Computed values

## (11-20)-oriented BeSe2Zn surface (space group P3m1), film thickness 7.7 Å
GGA-PBE results
surface energy per unit area: 0.24 J/m^2